clean Ru(0001) compared with amorphous HfO2 with an OH density of 6.7 nm⁻², initial uptake of tetrakis(dimethylamido)hafnium after the inhibitor 1,3-dimethylimidazol-2-ylidene (100 Pa; a full layer wherever it stays), precursor at 10 Pa / transition-state theory on r2SCAN+rVV10 (no better than guessing on published processes) (remark: this method missed its lab check on sticking probabilities; first steps on ideal surfaces, not a film's selectivity; one patch of a glass that a learned potential made; this approach missed its lab check on selectivity; uptake on Ru(0001) is rough) / log10 of the relative uptake rate on Ru(0001) versus HfO2 at 150 °C: -36.3 / log10 of the relative uptake rate on Ru(0001) versus HfO2 at 250 °C: -31.4 / log10 of the relative uptake rate on Ru(0001) versus HfO2 at 350 °C: -28.0